Calculations on MgScInGa (space group Pmmm) with PET-OMat-S (machine-learned potential) yield a bulk modulus of 61 GPa.